With HSE06, we obtain for CsLiTeCl6 (P312) a theoretical band-gap energy of 3.92 eV.

With LDA, we obtain for the (101) surface of Sc2GaSn3 (I41/amd) (8.2 Å film) a work function of 3.95 eV.

With r2SCAN0, we obtain for a neutral germanium vacancy (site 2 of 7) in Sn5Ge7 (P3m1) (36 atoms/cell) (remark: doubtful) a total spin moment per cell of 0.500 Bohr magnetons and a maximum atom-resolved spin moment of 0.080 Bohr magnetons.

With MACE-MPA-0 (machine-learned potential), we obtain for a neutral selenium vacancy (site 1 of 6) in Cd5Hg3Se6Te2 (P1) (32-atom host supercell, chemical potentials taken from the elemental phases) a formation energy of 1.53 eV.